Relaxed structures from a DFT study of these cases:
- an O vacancy with added N near the interface of amorphous Al2O3 on amorphous InGa3Zn2O8
- an O vacancy near the interface of amorphous Al2O3 on amorphous InGa3Zn2O8

They can include metastable forms and reference structures, such as a clean host or a free molecule. Learned potentials proposed many of the starting structures, and made any amorphous part.

A periodic cell (Al52Ga30In10NO157Zn20, charge +5), relaxed in r2SCAN:
270
Lattice="11 0 0 0 11 0 0 0 25.3497" pbc="T T T"
Ga 8.415 3.813 0.15
O 7.88 9.398 0.267
O 0.362 9.896 0.304
In 2.552 3.855 0.387
O 5.583 7.126 0.639
Zn 7.606 0.392 0.745
Zn 3.658 0.655 0.745
Ga 9.634 9.106 0.9
Ga 5.67 5.212 0.967
O 8.995 5.381 1.074
Ga 3.497 7.302 1.081
O 5.862 3.22 1.22
In 0.006 6.179 1.187
O 1.576 7.691 1.245
O 3.744 5.352 1.353
O 9.071 2.703 1.506
Zn 0.018 2.882 1.636
O 0.479 1.009 1.746
O 3.087 2.323 1.736
O 3.4 10.072 1.818
Zn 1.542 9.665 1.91
O 9.065 10.541 2.137
O 6.385 0.475 2.276
O 0.795 4.5 2.325
O 9.896 7.784 2.281
Zn 8.339 6.392 2.615
Ga 6.074 2.209 2.706
O 6.016 5.461 2.863
O 4.012 7.729 2.873
O 7.274 7.946 3.006
Ga 10.394 0.375 3.094
Zn 8.837 3.57 3.137
Zn 4.252 4.644 3.234
In 7.355 9.965 3.394
Ga 2.863 2.009 3.511
Ga 5.699 7.216 3.494
Ga 3.964 9.866 3.548
O 0.459 9.834 3.604
O 4.661 2.741 3.917
Ga 10.685 8.118 3.916
O 0.94 6.771 3.973
O 7.288 2.652 4.063
Ga 1.169 4.879 4.082
O 8.977 5.197 4.069
O 2.986 0.367 4.215
O 9.976 1.811 4.207
Zn 2.75 7.229 4.375
O 5.555 9.716 4.432
O 1.72 2.976 4.561
O 3.12 5.267 4.707
O 8.564 10.655 4.977
O 3.14 8.917 5.144
Zn 1.718 10.292 5.143
Ga 8.284 1.486 5.188
O 5.447 7.194 5.347
Ga 5.532 2.653 5.607
O 9.934 8.011 5.563
Zn 10.807 2.786 5.719
O 0.441 4.699 5.815
In 8.087 4.789 5.853
Zn 4.671 5.705 6.129
Ga 4.897 8.867 6.092
O 6.654 1.29 6.212
O 6.096 4.343 6.184
O 8.883 2.814 6.456
In 2.348 3.874 6.506
Zn 10.688 6.386 6.472
O 0.553 10.327 6.624
O 4.021 2.571 6.732
In 8.902 9.436 6.664
O 4.581 10.514 7.053
O 6.868 9.092 7.212
O 9.008 5.853 7.32
O 0.922 2.503 7.415
O 1.228 7.11 7.403
Ga 6.373 10.89 7.488
O 3.52 5.258 7.644
Zn 1.395 0.639 7.679
Ga 0.752 8.815 7.712
O 4.315 8.051 7.886
O 8.509 0.162 8.06
In 7.98 2.237 8.348
Ga 4.306 1.817 8.372
O 10.023 8.965 8.438
Zn 2.732 7.005 8.675
Ga 3.807 9.838 8.669
O 2.984 0.674 8.823
O 6.033 1.291 8.759
N 6.661 4.141 8.779
O 2.016 9.331 8.92
Ga 4.723 4.742 8.951
Zn 9.358 5.242 9.064
In 6.073 7.969 9.114
Ga 0.291 2.745 9.183
O 9.554 3.307 9.389
O 7.291 4.951 9.428
O 0.113 0.864 9.552
O 4.21 3.151 9.675
O 5.406 9.855 9.723
Ga 9.444 10.964 9.736
O 1.514 3.966 9.818
O 4.877 6.266 9.917
Ga 9.517 8.024 9.947
O 7.814 7.402 9.97
O 10.333 6.419 10.205
Zn 1.745 10.972 10.302
O 8.152 1.155 10.487
Zn 6.214 0.419 10.624
O 2.334 6.927 10.711
Ga 2.867 3.243 10.927
O 9.749 9.574 10.99
In 0.829 5.458 11.251
O 2.931 9.845 11.282
O 2.23 1.636 11.469
In 9.096 2.649 11.696
Ga 4.192 6.442 11.701
Zn 7.658 6.366 11.723
O 10.881 3.659 12.019
O 3.41 4.655 12.006
Ga 2.151 8.384 11.969
O 5.179 1.161 12.07
O 8.104 4.535 12.089
O 5.894 7.091 12.234
Zn 3.613 0.166 12.518
O 10.191 1.083 12.791
Ga 9.763 9.128 12.848
Ga 0.98 1.422 12.851
O 8.379 7.894 12.905
O 0.536 8.311 12.941
O 3.387 7.513 13.055
O 0.744 5.647 13.328
Ga 6.107 1.939 13.422
Ga 6.611 8.322 13.477
O 1.906 10.965 13.507
O 7.961 2.176 13.584
O 5.935 3.76 13.642
O 6.489 10.12 13.738
Al 0.116 4.079 13.816
Al 7.782 4.147 13.81
Zn 4.057 4.195 13.751
O 1.316 2.773 13.987
Al 0.713 7.091 14.28
O 9.697 10.054 14.426
Ga 9.386 0.976 14.579
O 9.497 4.066 14.556
O 7.469 5.654 14.768
Al 3.716 7.539 14.874
O 4.166 5.738 15.017
O 5.481 1.417 15.12
O 5.754 7.649 15.06
O 3.382 9.344 15.112
Al 2.001 10.472 15.17
O 2.059 6.869 15.345
O 10.311 7.31 15.277
Al 6.442 10.897 15.297
O 3.262 3.457 15.491
Al 5.852 5.822 15.609
Al 8.761 6.523 15.701
O 10.533 1.932 15.844
Al 1.476 2.523 15.789
Al 2.501 5.162 15.846
O 8.043 0.417 15.887
O 0.799 4.302 15.853
Al 9.953 9.016 15.907
O 2.304 0.964 16.039
O 8.287 8.25 16.096
O 0.676 9.66 16.065
Al 4.775 2.748 16.166
Al 9.851 3.608 16.353
O 5.831 4.161 16.464
O 5.766 9.844 16.517
Al 6.613 8.251 16.712
Al 4.101 9.405 16.739
O 8.157 2.911 16.943
O 9.04 5.23 16.924
O 4.101 7.683 16.999
O 6.72 6.408 17.164
Al 7.36 4.452 17.336
Al 8.045 1.248 17.462
O 2.623 5.321 17.596
O 4.365 1.986 17.664
O 2.952 10.225 17.679
O 1.604 2.582 17.759
Al 1.183 9.643 17.796
Al 2.749 1.062 17.918
Al 2.937 6.993 18.12
O 10.401 3.507 18.195
O 10.278 9.131 18.169
O 6.618 0.66 18.33
Al 1.279 4.336 18.34
O 1.485 7.979 18.28
O 9.436 0.841 18.493
O 6.926 8.571 18.453
O 0.978 0.236 18.606
Al 10.998 1.831 18.552
O 0.22 5.747 18.677
Al 7.327 6.863 18.904
Al 10.826 7.474 18.949
Al 9.534 5.059 18.952
O 7.588 4.807 19.068
O 9.083 6.882 19.107
Al 5.213 1.606 19.197
Al 6.481 10.113 19.347
Al 9.55 10.28 19.37
O 3.475 0.984 19.683
O 3.598 6.809 19.741
O 4.85 9.366 19.706
O 2.022 4.233 20.042
O 6.047 2.935 20.141
O 6.08 6.476 20.115
O 8.04 10.069 20.247
O 0.56 1.922 20.272
Al 1.098 0.176 20.49
Al 6.263 4.717 20.509
O 5.786 0.479 20.616
Al 4.986 7.822 20.639
O 2.241 9.768 20.625
O 9.847 4.7 20.691
O 0.252 7.508 20.705
Al 3.921 10.55 20.689
Al 3.065 5.491 20.756
O 10.55 10.33 20.8
Al 1.461 3.027 21.238
O 4.476 4.638 21.407
Al 6.65 1.819 21.475
Al 0.119 5.781 21.554
Al 1.847 8.209 21.556
O 6.341 8.573 21.677
O 1.886 6.311 21.803
O 8.343 2.309 21.94
O 3.699 8.148 21.92
Al 7.727 9.582 21.924
O 7.293 4.87 22.022
Al 8.927 4.111 22.111
O 1.134 0.415 22.299
O 2.816 2.45 22.277
O 0.602 4.047 22.36
O 4.043 10.92 22.514
Al 10.748 10.191 22.62
Al 4.25 3.408 22.67
O 9.219 9.063 22.739
O 9.923 6.035 22.819
O 7.216 0.096 22.868
O 5.722 2.446 22.857
Al 2.615 0.824 23.07
O 0.955 8.838 23.06
Al 6.726 5.773 23.438
O 5.132 6.395 23.412
Al 8.566 1.351 23.453
Al 4.325 7.92 23.528
Al 9.369 7.482 23.564
Al 5.497 10.827 23.564
O 10.068 0.475 23.904
O 9.391 3.693 23.872
Al 0.146 3.993 24.028
O 7.694 7.13 24.063
O 5.5 9.146 24.158
O 4.164 3.538 24.438
O 2.239 0.556 24.737
O 3.01 7.962 24.694
O 7.612 1.945 24.842
Al 5.794 2.605 24.772
O 6.75 4.574 24.799
Al 1.193 8.387 24.806
O 5.223 0.874 24.956
O 0.654 2.617 25.048
O 1.046 5.176 24.975
O 10.396 7.718 24.998
Al 6.694 8.21 25.091
Al 0.519 0.752 25.23

A periodic cell (Al52Ga30In10NO157Zn20, charge +4, net moment 1 μB), relaxed in r2SCAN:
270
Lattice="11 0 0 0 11 0 0 0 25.3497" pbc="T T T"
Ga 8.383 3.806 0.149
O 7.774 9.344 0.318
O 0.358 9.881 0.258
In 2.529 3.832 0.386
Zn 7.276 0.307 0.545
Zn 3.681 0.638 0.718
O 5.62 7.109 0.736
Ga 9.597 9.121 0.823
Ga 5.652 5.2 0.99
Ga 3.551 7.286 1.017
O 8.956 5.373 1.108
O 5.857 3.209 1.232
In 10.976 6.184 1.204
O 3.728 5.34 1.342
O 1.588 7.683 1.255
O 9.012 2.694 1.522
Zn 10.95 2.853 1.566
O 0.474 0.995 1.704
O 3.108 2.301 1.756
Zn 1.525 9.682 1.849
O 3.375 10.103 1.855
O 9.061 10.512 2.079
O 9.787 7.811 2.238
O 6.377 0.475 2.265
O 0.763 4.43 2.278
Zn 8.272 6.38 2.612
Ga 6.05 2.195 2.708
O 4.056 7.743 2.841
O 5.946 5.394 2.943
Ga 10.352 0.381 3.023
Zn 8.795 3.527 3.151
In 7.386 9.901 3.247
Zn 4.177 4.603 3.261
O 7.267 7.834 3.367
Ga 2.858 1.922 3.511
O 0.419 9.845 3.548
Ga 3.905 9.784 3.583
Ga 5.63 7.094 3.662
O 0.751 6.715 3.809
Ga 10.605 8.153 3.846
O 4.644 2.702 3.955
Ga 1.07 4.837 4.022
Zn 2.562 7.218 3.959
O 8.948 5.147 4.057
O 9.945 1.807 4.162
O 7.201 2.611 4.179
O 3.003 0.317 4.302
O 5.576 9.798 4.334
O 1.699 2.875 4.58
O 2.912 5.274 4.56
O 8.58 10.62 4.89
O 2.953 8.771 5.07
Zn 1.639 10.229 5.088
Ga 8.308 1.426 5.209
O 5.204 7.213 5.512
Ga 5.628 2.526 5.577
O 10.129 8.09 5.597
Zn 10.94 2.656 5.682
O 0.391 4.685 5.766
In 8.492 4.737 5.966
Ga 5.482 8.986 5.986
O 6.743 1.242 6.354
In 2.454 3.938 6.355
O 6.367 4.292 6.387
O 9.039 2.697 6.486
Zn 10.88 6.446 6.478
Zn 3.479 7.12 6.492
In 9.001 9.489 6.612
O 0.553 10.489 6.63
O 4.15 2.651 6.732
O 7.013 9.12 7.063
O 4.719 10.342 7.056
O 1.475 7.314 7.254
O 1.044 2.58 7.433
O 9.238 5.942 7.375
O 3.26 5.424 7.587
Ga 0.766 8.954 7.649
Zn 1.527 0.732 7.679
N 6.174 4.513 7.716
Ga 6.471 10.801 7.775
O 8.537 0.094 8.155
Ga 4.404 1.909 8.39
In 8.094 2.198 8.381
O 4.235 7.951 8.364
O 10.069 8.91 8.4
O 7.21 4.21 8.453
Ga 3.876 9.795 8.651
O 3.153 0.647 8.783
O 6.109 1.39 8.838
Ga 4.534 4.907 8.756
O 1.99 9.405 8.932
Zn 2.466 7.185 8.997
Ga 0.312 2.836 9.159
Zn 9.07 5.329 9.17
O 9.57 3.38 9.431
O 0.169 0.919 9.551
O 4.2 3.292 9.583
O 5.704 9.938 9.594
In 5.954 7.852 9.776
Ga 9.532 10.979 9.805
O 1.525 4.013 9.881
O 7.896 7.109 9.896
Ga 9.537 7.984 9.908
O 4.955 6 10.115
O 10.428 6.42 10.129
Zn 1.856 0.012 10.286
O 8.235 1.17 10.521
Zn 6.313 0.516 10.692
Ga 2.914 3.274 10.912
O 2.311 6.925 10.879
O 9.738 9.524 10.978
In 0.75 5.419 11.323
O 3.062 9.813 11.254
O 2.302 1.637 11.446
In 9.152 2.659 11.735
Ga 4.117 6.361 11.776
Zn 7.745 6.365 11.841
O 5.898 7.374 11.996
O 5.201 1.212 12.073
O 10.947 3.594 12.096
O 8.163 4.545 12.1
O 3.374 4.615 12.105
Ga 2.208 8.457 12.105
Zn 3.66 0.185 12.528
O 10.235 1.022 12.78
Ga 1.016 1.436 12.832
O 8.375 7.949 12.886
Ga 9.799 9.155 12.88
O 0.567 8.34 13.002
O 3.458 7.517 13.107
Ga 6.139 1.956 13.449
O 0.656 5.673 13.366
Ga 6.617 8.409 13.472
O 1.948 10.938 13.468
O 7.993 2.159 13.574
O 5.976 3.779 13.633
O 6.493 10.201 13.719
Zn 4.082 4.128 13.814
Al 7.824 4.149 13.818
Al 0.167 4.064 13.917
O 1.383 2.741 13.999
Al 0.693 7.098 14.348
O 9.698 10.049 14.462
Ga 9.415 0.959 14.597
O 9.507 4.014 14.572
O 7.498 5.69 14.716
Al 3.747 7.539 14.938
O 4.198 5.731 15.021
O 5.767 7.655 14.998
O 5.497 1.439 15.136
O 3.405 9.349 15.119
Al 2.03 10.48 15.167
O 2.081 6.856 15.341
O 10.301 7.318 15.346
Al 6.453 10.919 15.316
O 3.294 3.454 15.525
Al 5.89 5.819 15.591
O 10.553 1.923 15.839
Al 1.508 2.518 15.807
O 0.835 4.303 15.782
Al 8.731 6.549 15.763
O 8.053 0.419 15.897
Al 2.527 5.159 15.859
O 2.335 0.969 16.028
Al 9.964 9.032 15.999
O 0.705 9.669 16.042
O 8.271 8.291 16.078
Al 4.796 2.748 16.213
Al 9.816 3.568 16.375
O 5.858 4.166 16.457
O 5.766 9.836 16.49
Al 6.624 8.267 16.731
Al 4.108 9.412 16.768
O 9.018 5.192 16.9
O 8.137 2.879 16.954
O 4.107 7.674 16.974
O 6.755 6.428 17.118
Al 7.366 4.426 17.365
Al 8.032 1.224 17.49
O 2.647 5.313 17.597
O 4.371 1.983 17.692
O 1.615 2.597 17.75
O 2.949 10.231 17.674
Al 1.2 9.647 17.784
Al 2.751 1.056 17.934
Al 2.941 6.99 18.135
O 10.269 9.146 18.092
O 10.392 3.488 18.175
O 1.486 7.979 18.233
O 6.601 0.631 18.328
Al 1.299 4.351 18.372
O 9.441 0.835 18.485
O 6.922 8.571 18.457
O 0.98 0.246 18.584
Al 10.998 1.831 18.552
O 0.22 5.739 18.589
Al 9.556 5.077 18.94
Al 7.344 6.871 18.917
O 9.091 6.888 19.043
Al 10.847 7.449 18.951
O 7.59 4.817 19.069
Al 5.214 1.58 19.231
Al 6.474 10.095 19.393
Al 9.551 10.267 19.353
O 3.477 0.96 19.695
O 4.824 9.379 19.653
O 3.575 6.814 19.752
O 6.054 2.943 20.123
O 2.024 4.247 20.059
O 6.074 6.478 20.096
O 8.059 10.073 20.234
O 0.573 1.923 20.259
Al 1.088 0.175 20.486
Al 6.247 4.731 20.513
O 5.825 0.489 20.638
Al 5.01 7.856 20.633
O 2.193 9.754 20.59
O 9.878 4.715 20.663
O 0.265 7.511 20.677
Al 3.867 10.481 20.678
Al 3.059 5.516 20.809
O 10.541 10.347 20.783
Al 1.445 3.04 21.237
O 4.484 4.633 21.405
Al 6.67 1.857 21.462
Al 0.152 5.828 21.52
Al 1.825 8.152 21.514
O 6.327 8.61 21.663
O 8.356 2.33 21.946
O 1.907 6.266 21.905
O 3.686 8.197 21.878
Al 7.723 9.561 21.899
O 7.297 4.872 22.02
Al 8.974 4.18 22.112
O 1.123 0.407 22.301
O 2.804 2.456 22.268
O 0.554 4.012 22.362
O 4.031 10.926 22.492
Al 10.746 10.162 22.59
Al 4.238 3.41 22.66
O 9.215 9.043 22.735
O 5.716 2.453 22.847
O 9.919 6.001 22.799
O 7.239 0.067 22.898
Al 2.61 0.828 23.046
O 0.946 8.819 23.043
Al 8.57 1.353 23.439
Al 6.684 5.757 23.427
O 5.116 6.392 23.474
Al 9.358 7.45 23.532
Al 4.298 7.898 23.466
Al 5.498 10.771 23.498
O 10.066 0.465 23.896
O 9.379 3.714 23.901
Al 0.131 4.013 24.024
O 7.691 7.094 24.056
O 5.434 9.13 24.185
O 4.141 3.479 24.444
O 2.258 0.567 24.727
Al 5.803 2.618 24.74
O 3 7.946 24.674
O 7.603 1.961 24.817
O 6.716 4.552 24.805
Al 1.186 8.357 24.771
O 5.297 0.822 24.949
O 0.654 2.615 25.024
O 1.023 5.179 24.999
O 10.375 7.702 24.984
Al 6.63 8.144 25.041
Al 0.516 0.741 25.175

A periodic cell (Al52Ga30In10NO157Zn20, charge +5), relaxed in r2SCAN:
270
Lattice="11 0 0 0 11 0 0 0 25.3497" pbc="T T T"
Ga 8.345 3.784 0.13
In 2.497 3.813 0.328
O 7.75 9.306 0.334
O 0.348 9.873 0.268
Zn 7.223 0.26 0.462
Zn 3.671 0.607 0.678
O 5.596 7.092 0.745
Ga 9.584 9.107 0.822
Ga 5.615 5.184 0.961
Ga 3.522 7.259 1.016
O 8.917 5.355 1.097
O 5.818 3.187 1.197
In 10.938 6.165 1.175
O 3.69 5.317 1.311
O 1.563 7.655 1.267
O 8.947 2.675 1.529
Zn 10.885 2.845 1.56
O 0.467 1.002 1.726
O 3.064 2.294 1.703
Zn 1.513 9.639 1.849
O 3.345 10.124 1.879
O 9.06 10.49 2.073
O 6.343 0.408 2.192
O 0.687 4.427 2.275
O 9.777 7.79 2.257
Ga 6.024 2.125 2.624
Zn 8.24 6.396 2.571
O 4.036 7.737 2.849
O 5.882 5.341 2.931
Ga 10.341 0.353 3.025
Zn 8.655 3.541 3.117
Zn 4.128 4.508 3.194
In 7.369 9.869 3.199
Ga 2.76 1.842 3.421
O 7.22 7.813 3.363
O 0.414 9.825 3.551
Ga 3.896 9.756 3.589
Ga 5.6 7.034 3.66
O 4.579 2.559 3.864
O 0.749 6.706 3.896
Ga 10.603 8.138 3.862
Ga 1.007 4.819 4.008
O 8.831 5.136 4.028
Zn 2.574 7.174 3.99
O 9.932 1.768 4.183
O 7.12 2.487 4.166
O 3.001 0.306 4.331
O 5.572 9.868 4.344
O 2.869 5.196 4.505
O 1.676 2.828 4.564
O 8.582 10.561 4.863
O 2.94 8.751 5.09
Zn 1.626 10.205 5.084
Ga 8.306 1.374 5.189
Ga 5.501 2.086 5.409
O 5.189 7.235 5.506
O 10.189 8.097 5.643
Zn 10.982 2.541 5.676
O 0.246 4.64 5.723
In 8.809 4.714 5.969
Ga 5.521 8.999 5.967
O 6.743 1.102 6.316
In 2.531 3.882 6.267
O 9.007 2.649 6.502
Zn 10.979 6.462 6.52
Zn 3.487 7.183 6.545
O 6.501 4.713 6.591
In 8.993 9.467 6.609
O 0.559 10.541 6.626
O 4.291 2.665 6.692
O 7.023 9.074 7.088
O 4.754 10.349 7.059
O 1.507 7.351 7.33
O 1.105 2.597 7.409
O 9.325 5.953 7.445
O 3.311 5.395 7.457
Ga 0.755 9.001 7.631
Zn 1.573 0.738 7.699
N 6.261 4.672 7.796
Ga 6.517 10.767 7.815
O 8.55 0.084 8.149
Ga 4.478 1.946 8.381
In 8.165 2.188 8.419
O 4.232 7.979 8.413
O 10.084 8.963 8.435
O 7.146 4.262 8.587
Ga 3.913 9.838 8.655
O 3.221 0.692 8.784
O 6.183 1.432 8.825
Ga 4.431 4.995 8.788
O 2.001 9.483 8.906
Ga 0.372 2.864 9.148
Zn 2.428 7.385 9.105
Zn 9.188 5.354 9.241
O 9.622 3.408 9.401
O 0.213 0.943 9.522
O 4.223 3.336 9.551
O 5.76 9.972 9.593
In 5.983 7.877 9.818
Ga 9.592 10.965 9.783
O 1.573 4.042 9.879
O 7.929 7.117 9.913
Ga 9.561 8.01 9.942
O 4.944 6.041 10.136
O 10.496 6.475 10.174
Zn 1.904 0.052 10.3
O 8.303 1.189 10.501
Zn 6.376 0.55 10.703
Ga 2.953 3.285 10.918
O 2.327 6.975 10.938
O 9.772 9.549 11
O 3.099 9.819 11.242
In 0.81 5.439 11.358
O 2.333 1.655 11.453
In 9.196 2.66 11.765
Ga 4.127 6.401 11.811
Zn 7.777 6.379 11.874
O 5.917 7.392 12.005
O 5.229 1.24 12.05
O 10.981 3.617 12.09
O 3.384 4.639 12.106
O 8.192 4.552 12.089
Ga 2.228 8.518 12.177
Zn 3.72 0.177 12.536
O 10.269 1.025 12.79
Ga 1.052 1.427 12.848
O 8.385 7.98 12.886
Ga 9.818 9.177 12.903
O 0.581 8.362 13.041
O 3.487 7.557 13.139
Ga 6.153 1.975 13.447
O 0.667 5.688 13.391
Ga 6.629 8.428 13.49
O 1.992 10.919 13.458
O 8.007 2.16 13.562
O 5.993 3.799 13.614
O 6.47 10.221 13.709
Zn 4.099 4.143 13.819
Al 7.84 4.164 13.812
Al 0.182 4.074 13.928
O 1.393 2.744 14.003
Al 0.696 7.11 14.382
O 9.702 10.066 14.481
Ga 9.423 0.968 14.613
O 9.516 4.007 14.565
O 7.513 5.708 14.701
O 4.21 5.743 15.02
Al 3.761 7.552 14.969
O 5.778 7.667 15.004
O 5.492 1.456 15.121
O 3.42 9.36 15.135
Al 2.045 10.481 15.175
Al 6.444 10.933 15.314
O 2.094 6.866 15.359
O 10.3 7.326 15.371
O 3.3 3.465 15.52
Al 5.904 5.827 15.584
O 10.558 1.928 15.847
Al 1.511 2.525 15.813
O 0.842 4.309 15.782
Al 8.724 6.565 15.783
O 8.043 0.435 15.89
Al 2.536 5.164 15.863
O 2.339 0.978 16.021
Al 9.967 9.042 16.022
O 0.715 9.67 16.038
O 8.268 8.312 16.073
Al 4.797 2.758 16.212
Al 9.813 3.57 16.376
O 5.865 4.174 16.444
O 5.769 9.849 16.491
Al 6.626 8.28 16.73
Al 4.116 9.422 16.789
O 9.016 5.19 16.895
O 8.135 2.881 16.953
O 4.115 7.681 16.982
O 6.772 6.436 17.106
Al 7.366 4.426 17.364
Al 8.022 1.227 17.49
O 2.651 5.314 17.601
O 4.368 1.989 17.685
O 1.614 2.6 17.747
O 2.945 10.241 17.677
Al 1.201 9.652 17.784
Al 2.746 1.065 17.933
Al 2.938 6.993 18.135
O 10.262 9.151 18.076
O 10.389 3.491 18.173
O 1.483 7.983 18.232
O 6.592 0.634 18.324
Al 1.295 4.353 18.369
O 9.431 0.833 18.48
Al 10.988 1.83 18.544
O 6.915 8.575 18.457
O 0.97 0.249 18.578
O 0.217 5.742 18.58
Al 9.553 5.082 18.932
Al 7.34 6.877 18.916
Al 10.845 7.449 18.944
O 9.088 6.894 19.03
O 7.582 4.827 19.065
Al 5.206 1.583 19.223
Al 9.537 10.264 19.345
Al 6.465 10.1 19.393
O 4.812 9.382 19.647
O 3.473 0.966 19.688
O 3.565 6.818 19.753
O 6.045 2.951 20.105
O 2.01 4.248 20.057
O 6.069 6.489 20.096
O 8.048 10.066 20.231
O 0.555 1.919 20.252
Al 1.066 0.171 20.479
Al 6.235 4.738 20.499
O 5.824 0.494 20.635
Al 4.995 7.86 20.632
O 2.175 9.751 20.58
O 9.866 4.721 20.655
O 0.254 7.507 20.673
Al 3.843 10.48 20.661
Al 3.046 5.517 20.805
O 10.524 10.336 20.775
Al 1.427 3.037 21.227
Al 6.663 1.869 21.438
O 4.475 4.638 21.394
Al 0.14 5.825 21.517
Al 1.81 8.148 21.508
O 6.299 8.625 21.674
O 8.348 2.321 21.931
O 1.893 6.26 21.905
O 3.666 8.194 21.878
Al 7.715 9.553 21.894
O 7.284 4.866 22.008
Al 8.959 4.171 22.095
O 1.101 0.401 22.294
O 2.786 2.447 22.252
O 0.531 3.998 22.355
O 4.008 10.917 22.472
Al 4.222 3.401 22.63
Al 10.731 10.153 22.582
O 9.203 9.03 22.731
O 5.705 2.453 22.822
O 9.914 5.989 22.805
O 7.236 0.047 22.906
Al 2.59 0.821 23.03
O 0.931 8.813 23.041
Al 8.559 1.343 23.424
Al 6.664 5.747 23.412
O 5.1 6.393 23.486
Al 9.339 7.439 23.526
Al 4.271 7.892 23.467
Al 5.483 10.744 23.457
O 10.049 0.452 23.899
O 9.347 3.702 23.891
Al 0.095 4.006 24.01
O 7.673 7.079 24.049
O 5.409 9.122 24.191
O 4.122 3.47 24.413
O 2.234 0.566 24.713
Al 5.779 2.604 24.702
O 2.976 7.941 24.682
O 7.579 1.951 24.797
O 6.687 4.54 24.788
Al 1.167 8.351 24.764
O 5.276 0.806 24.909
O 0.61 2.609 25.027
O 0.995 5.17 24.982
O 10.352 7.697 24.987
Al 6.602 8.119 25.032
Al 0.498 0.734 25.175
